Computed values

Compound & Symmetry & Functional & Result \\
\hline
HgGa$_{2}$Cl$_{8}$ & No. 12 & r2SCAN+rVV10 & average electron effective mass 0.98 mₑ \\
Pd4PtSb2 & P4/mmm & r²SCAN & Pd–Sb nearest-neighbor distance 2.66 Å; Pt–Sb nearest-neighbor distance 2.85 Å \\
K2Cu2NpS4 & C2/m & r²SCAN & magnitude of m$_{s}$(Np) with SOC 2.83 Bohr magnetons; total m$_{s}$ (with SOC) 2.87 μB per formula unit \\
NiPdZn$_{2}$ & No. 123 & r²SCAN & orbital-resolved DOS at E$_{F}$ for Ni 3d (eV⁻¹ per Ni atom) 0.35; orbital-resolved DOS at E$_{F}$ for Pd 4d (eV⁻¹ per Pd atom) 0.11; orbital-resolved DOS at E$_{F}$ for Zn 3d (eV⁻¹ per Zn atom) 0.009 \\
TaPtGa & No. 216 & r²SCAN & B/G 2.46; longitudinal sound velocity 4.69 km s⁻¹; v$_{t}$ 2.41 km s⁻¹; Debye sound velocity v$_{D}$ 2.70 km s⁻¹; Debye temp. 305 K; κ$_{min}$ 0.77 W/mK \\
C$_{6}$H$_{16}$N$_{6}$NiS$_{2}$ & No. 2 & r2SCAN+rVV10 & N–H nearest-neighbor distance 1.01 Å; C–H nearest-neighbor distance 1.09 Å; C–N nearest-neighbor distance 1.30 Å; N–N nearest-neighbor distance 1.45 Å; C–S nearest-neighbor distance 1.74 Å; Ni–N nearest-neighbor distance 1.95 Å \\
C$_{6}$H$_{7}$Br$_{2}$NO & No. 14 & r2SCAN+rVV10 & electron effective mass for density of states calculations 4.9 mₑ; N$_{C}$ (300 K) 2.7e+20 cm⁻³; energy separation to the next conduction band 0.03 eV; effective mass of holes 5.6 mₑ; m*$_{DOS}$,h 4.7 mₑ; hole effective density of states (Nv) at 300 K 2.6e+20 cm⁻³ \\
CaLaRh2As2 & Imm2 & r²SCAN & elastic shear modulus 31.6 GPa; E 85.9 GPa; ν 0.36; mass density 6.89 g cm⁻³; bulk modulus under hydrostatic loading 100 GPa; elastic anisotropy index Aᵁ 0.23 \\